1. tetragonal Cs2PtI4 (I4/mmm, tetragonal): r2SCAN+rVV10 m*_DOS (electrons) 2.2 mₑ, effective conduction band density of states (300 K) 8e+19 per cm³, CB1–CB2 separation 2.85 eV, hole mass 4.1 mₑ, density of states effective mass of holes 5.4 mₑ, effective density of states at the valence band edge at 300 K 3.1e+20 per cm³
2. triclinic C6H6FeN3O2S (P-1, triclinic): r2SCAN+rVV10 m*_DOS (electrons) 18 mₑ, effective conduction band density of states (300 K) 1.8e+21 per cm³, CB1–CB2 separation 0.53 eV, hole mass 7.1 mₑ, density of states effective mass of holes 6.1 mₑ, effective density of states at the valence band edge at 300 K 3.7e+20 per cm³